{"formula": "KIrSe2", "sg": "R3m", "xc": "r2SCAN", "lowest q = 0 optical phonon frequency ν_opt (minus sign if imaginary) [cm^-1]": 99.67}
{"formula": "ordered Mg0.25Cd0.75Se0.25Te0.75", "sg": "P3m1", "xc": "HSEsol", "lowest q = 0 optical phonon frequency ν_opt (minus sign if imaginary) [cm^-1]": 25.67}
{"formula": "BaSrF2", "sg": "R-3m", "case": "-1.5% biaxial strain in the (0001) plane", "xc": "HSE06", "lowest q = 0 optical phonon frequency ν_opt (minus sign if imaginary) [cm^-1]": 73.79}
{"formula": "SrZrSi2O7", "sg": "C2", "xc": "rigid-ion Morse (force field)", "lowest q = 0 optical phonon frequency ν_opt (minus sign if imaginary) [cm^-1]": 38.54}